crystal  space group  functional  remark  magnetic moment [Bohr magnetons per atom]
Si2TeSe2  Cc, No. 9  r²SCAN+rVV10  -  0.00
NaLaZr2O6  Imm2, No. 44  r²SCAN+rVV10  -  0.00
CdAlSbTe  Pmn21, No. 31  HSEsol  -  0.00
YCo3B2  P6/mmm, No. 191  r2SCAN  -  0.00
Sr2Ga2S5  Pbca, No. 61  r²SCAN+rVV10  -  0.00
Ba2VO4  P21/c, No. 14  r²SCAN+U  the magnetic order is undecided  0.14
Cu2In2TeS3  C2  r2SCAN  -  0.00
LaAg2Sb2  P4/nmm  r²SCAN+rVV10  -  0.00